First-principles data

Calculations on Na2Te (sodium telluride) [Fm-3m, #225] with r2SCAN meta-GGA yield a shear modulus of 12.4 GPa and a Young's modulus of 31 GPa.

With r2SCAN meta-GGA, we obtain for Cr1 Ge1 Ta1 [P-62m, #189] (no spin) a shear modulus of 112 GPa and a Young's modulus of 287 GPa.

Calculations on As7 K4 Li3 O42 Te7 [P3, #143] with r²SCAN+rVV10 yield a shear modulus of 30.9 GPa and a Young's modulus of 78.2 GPa.

Calculations on cobaltite (cobalt sulfarsenide) with DFT (PBE) yield a shear modulus of 108 GPa and a Young's modulus of 256 GPa.

Calculations on Cu1 Ga2 Hf2 Y1 [Cmcm, #63] with r2SCAN meta-GGA yield a shear modulus of 49 GPa and a Young's modulus of 127 GPa.

With r2SCAN meta-GGA, we obtain for Ba3 Lu2 O5 S1 [P4/mmm, #123] a shear modulus of 27 GPa and a Young's modulus of 73 GPa.

With r2SCAN meta-GGA, we obtain for A15 Zr3Sn a shear modulus of 48 GPa and a Young's modulus of 126 GPa.

Calculations on rocksaline MgMoN2 with r2SCAN meta-GGA yield a shear modulus of 202 GPa and a Young's modulus of 483 GPa.

With r2SCAN meta-GGA, we obtain for CdTi(BO3)2 [P63/m] a shear modulus of 50 GPa and a Young's modulus of 134 GPa.

With r²SCAN+rVV10, we obtain for hexagonal lithium peroxide [P6_3/mmc, #194] a shear modulus of 60 GPa and a Young's modulus of 145 GPa.

Calculations on As1 Cr1 K1 O6 [P-1, #2] with r²SCAN+rVV10 yield a shear modulus of 18.5 GPa and a Young's modulus of 47.9 GPa.

With r2SCAN meta-GGA, we obtain for CsIr2SbAs [P4/nmm] a shear modulus of 34 GPa and a Young's modulus of 84 GPa.

Calculations on LaCuSn [P63/mmc] with r2SCAN meta-GGA yield a shear modulus of 43 GPa and a Young's modulus of 108 GPa.

Calculations on Au2 Ga1 In1 [P6_3/mmc, #194] with r2SCAN meta-GGA yield a shear modulus of 8 GPa and a Young's modulus of 24 GPa.

Calculations on Cu2 O4 P1 [I-42m, #121] with r2SCAN meta-GGA yield a shear modulus of 28 GPa and a Young's modulus of 75 GPa.

Calculations on As1 K1 Mo2 Te1 [P-6m2, #187] with r²SCAN+rVV10 yield a shear modulus of 13 GPa and a Young's modulus of 35 GPa.

With r2SCAN meta-GGA, we obtain for Al2 Co1 Re1 [Fm-3m, #225] a shear modulus of 76.3 GPa and a Young's modulus of 204 GPa.

With r²SCAN+rVV10, we obtain for Te3 Tl4 Zn1 [Iba2, #45] a shear modulus of 10 GPa and a Young's modulus of 26 GPa.

Calculations on Ca1 O7 Ta2 Tl2 [C2/m, #12] with r²SCAN+rVV10 yield a shear modulus of 40 GPa and a Young's modulus of 104 GPa.

With DFT (PBE), we obtain for Co1 Si2 Zr1 [Cmcm, #63] a shear modulus of 58 GPa and a Young's modulus of 155 GPa.

Calculations on Bi1 Gd2 [I4/mmm, #139] with r2SCAN meta-GGA yield a shear modulus of 17 GPa and a Young's modulus of 47 GPa.

Calculations on As1 P3 Ru2 [Pm, #6] with r2SCAN meta-GGA yield a shear modulus of 142 GPa and a Young's modulus of 341 GPa.

Calculations on Th2BiTe [Fm-3m] with r2SCAN meta-GGA yield a shear modulus of 49 GPa and a Young's modulus of 123 GPa.

Calculations on In1 Li1 [P6_3/mmc, #194] with r2SCAN meta-GGA yield a shear modulus of 18 GPa and a Young's modulus of 46 GPa.

Calculations on chalcopyrite zinc germanium arsenide [I-42d, #122] with r2SCAN meta-GGA yield a shear modulus of 44 GPa and a Young's modulus of 109 GPa.

With r2SCAN meta-GGA, we obtain for La1 Sb2 Zn2 [P-3m1, #164] (no spin) a shear modulus of 22 GPa and a Young's modulus of 60 GPa.

Calculations on Ba2 Pb1 Zn1 [Fm-3m, #225] with r²SCAN+rVV10 yield a shear modulus of 18 GPa and a Young's modulus of 45 GPa.

Calculations on Ni3 Re1 Si1 V1 [R3m, #160] with r2SCAN meta-GGA yield a shear modulus of 145.7 GPa and a Young's modulus of 371 GPa.

With r²SCAN+rVV10, we obtain for Cs1 Cu1 Hg2 I6 [P2_1, #4] a shear modulus of 5 GPa and a Young's modulus of 14 GPa.

With r2SCAN meta-GGA, we obtain for B1 Os1 Y1 [Pnma, #62] (no spin) a shear modulus of 30 GPa and a Young's modulus of 81 GPa.

With r2SCAN meta-GGA, we obtain for rock-salt lutetium monotelluride a shear modulus of 21 GPa and a Young's modulus of 59 GPa.

With r2SCAN meta-GGA, we obtain for B6 Gd1 Sc1 Ta2 [Amm2, #38] a shear modulus of 166 GPa and a Young's modulus of 390 GPa.